{"compound": "InGaZnO4", "space_group": "P2/m, #10", "system": "V_In defect, Ga and Zn ordered in rows, charge -2, spin 1/2, on the In site with 6 O at a mean 2.19 Å, about Cs symmetry, nucleus: In with 6 O at 2.13 to 2.23 Å, 5.07 Å from the atom with the most spin, mean of 2 alike", "method": "HSE", "remark": "the sign means little, as η is near 1", "quadrupole coupling eQVzz/h of ¹¹⁵In [MHz]": 153, "field-gradient asymmetry η": 0.97}